{"formula": "PrNi2P2", "sg": "I4/mmm, No. 139", "case": "(101)-oriented surface, outermost layer P, subsurface Ni", "xc": "r2SCAN meta-GGA", "outer atoms move out from slab middle (P) [Å]": -0.08}
{"formula": "LaPdAuGe2", "sg": "P4/nmm, No. 129", "case": "(100)-oriented surface, outermost layer LaPdAuGe2, subsurface LaPdAuGe2", "xc": "r2SCAN meta-GGA", "outer atoms move out from slab middle (La) [Å]": -0.15, "outer atoms move out from slab middle (Pd) [Å]": 0.01, "outer atoms move out from slab middle (Au) [Å]": 0.02, "outer atoms move out from slab middle (Ge) [Å]": 0.08}
{"formula": "La2C2Cl", "sg": "C2/c, No. 15", "case": "(100)-oriented surface, outermost layer a half layer of Cl, subsurface La", "xc": "r2SCAN meta-GGA", "outer atoms move out from slab middle (Cl) [Å]": -0.21}
{"formula": "La3Si6N11", "sg": "P4bm", "case": "(110) surface, ending in half a plane of La over 2 N", "xc": "r2SCAN meta-GGA", "outer atoms move out from slab middle (La) [Å]": -0.22}
{"formula": "double perovskite NaLa2IrO6", "case": "(11-3)-oriented surface, outermost layer O, subsurface 2 O", "xc": "r2SCAN meta-GGA", "outer atoms move out from slab middle (O) [Å]": -0.16}
{"formula": "Y6VO12", "sg": "R-3, No. 148", "case": "(21-34)-oriented surface, outermost layer Y6VO12, subsurface Y6VO12", "xc": "r2SCAN meta-GGA", "outer atoms move out from slab middle (V) [Å]": -0.42}
{"formula": "Cd2Si2AsP3", "sg": "C2, No. 5", "case": "(001)-oriented surface, outermost layer a half layer of As, subsurface Cd", "xc": "r2SCAN meta-GGA", "outer atoms move out from slab middle (As) [Å]": -0.33}
{"formula": "Al2GeO5", "sg": "Pnnm, No. 58", "case": "(110)-oriented surface, outermost layer 2 O, subsurface a half layer of Al2Ge2O2 and O", "xc": "r2SCAN meta-GGA", "outer atoms move out from slab middle (O) [Å]": -0.12}
{"formula": "Ca2SiF8", "sg": "C2/m, No. 12", "case": "(001)-oriented surface, outermost layer Ca, subsurface 3 F", "xc": "r2SCAN meta-GGA", "outer atoms move out from slab middle (Ca) [Å]": -0.29}
{"formula": "Ba4CaMg", "sg": "P4/mmm, No. 123", "case": "(100)-oriented surface, outermost layer a half layer of Ba2Mg, subsurface Ba2Ca", "xc": "r2SCAN meta-GGA", "outer atoms move out from slab middle (Ba) [Å]": -0.10, "outer atoms move out from slab middle (Mg) [Å]": -0.22}
{"formula": "ZrGeSb", "sg": "P4/nmm, No. 129", "case": "(100)-oriented surface, outermost layer ZrGeSb, subsurface ZrGeSb", "xc": "r2SCAN meta-GGA", "outer atoms move out from slab middle (Zr) [Å]": -0.10, "outer atoms move out from slab middle (Ge) [Å]": -0.07, "outer atoms move out from slab middle (Sb) [Å]": 0.06}
{"formula": "Sr3Ta2O8", "sg": "C2/c, No. 15", "case": "(001)-oriented surface, outermost layer a half layer of Sr, subsurface O, O, Ta, O, O, Sr, O, O, Ta, O, O, 2 Sr and O", "xc": "r2SCAN meta-GGA", "outer atoms move out from slab middle (Sr) [Å]": -0.45}
{"formula": "C7H14AgF3O3S4Si", "sg": "P21", "case": "(001) surface, ending in H over half a plane of H, H, C and 2 H", "xc": "r2SCAN+rVV10", "outer atoms move out from slab middle (H) [Å]": 0.01}
{"formula": "TiNiIrPt", "sg": "Pmmm, No. 47", "case": "(001)-oriented surface, outermost layer a half layer of NiPt, subsurface TiIr", "xc": "r2SCAN meta-GGA", "outer atoms move out from slab middle (Ni) [Å]": -0.26, "outer atoms move out from slab middle (Pt) [Å]": -0.21}
{"formula": "Ag2BeSnS4", "sg": "I-42m, No. 121", "case": "(001)-oriented surface, outermost layer a half layer of Ag, subsurface 2 S", "xc": "r2SCAN meta-GGA", "outer atoms move out from slab middle (Ag) [Å]": -0.97}
{"formula": "C24H20BNa", "sg": "I-42m, No. 121", "case": "(100)-oriented surface, outermost layer 2 H, subsurface 2 H, 2 C, 2 H, 2 C, 2 C and 2 C", "xc": "r2SCAN+rVV10", "outer atoms move out from slab middle (H) [Å]": 0.02}